{"formula": "zinc-blende magnesium telluride", "xc": "DFT (r2SCAN)", "maximum zone-centre vibrational frequency of the computational cell [cm⁻¹]": 238.1}
{"formula": "Bi1 Br2 S2 Sb1", "sg": "P-1, no. 2", "xc": "r2SCAN+D3(BJ)", "maximum zone-centre vibrational frequency of the computational cell [cm⁻¹]": 323.6, "mixing energy relative to SbSBr and BiSBr in the C2/m structure [meV/atom]": -8.442}
{"formula": "Ag1 In1 S1 Se1", "sg": "I212121, no. 24", "xc": "PET-OMat-S (machine-learned potential)", "maximum zone-centre vibrational frequency of the computational cell [cm⁻¹]": 284.6, "mixing energy relative to AgInSe2 and AgInS2 in the I-42d structure [meV/atom]": 3.018}
{"formula": "Cs2 H2 Pt1", "sg": "I4/mmm, no. 139", "xc": "PET-OMat-S (machine-learned potential)", "maximum zone-centre vibrational frequency of the computational cell [cm⁻¹]": 1903}
{"formula": "Fr2NbSeI4Cl", "sg": "I4mm", "xc": "PET-MAD-S 1.6 (machine-learned potential)", "maximum zone-centre vibrational frequency of the computational cell [cm⁻¹]": 347.9, "mixing energy relative to Fr2NbSeCl5 and Fr2NbSeI5 in the I4mm structure [meV/atom]": 8.893}
{"formula": "HfNi2Cu3", "sg": "Cmmm", "xc": "PET-OMat-S (machine-learned potential)", "maximum zone-centre vibrational frequency of the computational cell [cm⁻¹]": 361.9}
{"formula": "Au1 Cs1 O2", "sg": "Cmcm, no. 63", "xc": "r2SCAN+D3(BJ)-ATM", "maximum zone-centre vibrational frequency of the computational cell [cm⁻¹]": 602.0}
{"formula": "Sc3ZnC", "sg": "Pm-3m", "xc": "SevenNet-0 (machine-learned potential)", "maximum zone-centre vibrational frequency of the computational cell [cm⁻¹]": 593.2}